Simulation summary

compound; case; method; remark; result
ionizing electron–SiCl(NH2)2 collision in the gas phase that yields the SiCl(NH2) cation, a neutral NH2 fragment and 2 free electrons; -; ωB97M-V//ωB97X-D3(BJ); not checked against measurements; thermochemical reaction threshold ΔE(0 K) 11.38 eV
gas-phase oxidative addition MoCp2 + H2O → MoHCp2(OH); -; ωB97X-D3(BJ); -; "Hirshfeld charge of Mo in the first reactant 0.36 e; d(O–H) of the reacting bond in the second reactant 0.96 Å; second-reactant Mayer bond order for the O–H bond that undergoes reaction 1.00; oxygen partial charge in reactant 2 (Hirshfeld scheme) -0.33 e"
amorphous In-Ga mixed oxide with a molar In-to-Ga ratio of 1:5; "O atom (bonded to 3 Ga; 2.75 Å from the defect) at an O vacancy holding one H (charge +1; as H on metal; the missing O was bonded to 3 Ga; nearest metals Ga at 1.8 Å, Ga at 2.2 Å, Ga at 2.3 Å, Ga at 2.8 Å and Ga at 3.4 Å)"; DFT (r2SCAN); "such values missed their lab check; a learned potential made the glass"; "¹⁷O C_Q 5.89 MHz; EFG asymmetry parameter η 0.15"
an isolated pair of neutral Sr and Hf atoms; lowest electronic state found, classical scattering by the repulsive part of the potential, Sr striking Hf at rest, by laboratory energy; scalar-relativistic r2SCAN; not checked against measurements; "nuclear stopping cross-section Sn(E) at E = 149 eV 335 eV Å²; nuclear stopping cross-section Sn(E) at E = 447 eV 638 eV Å²; nuclear stopping cross-section Sn(E) at E = 1491 eV 1190 eV Å²; nuclear stopping cross-section Sn(E) at E = 4473 eV 1990 eV Å²"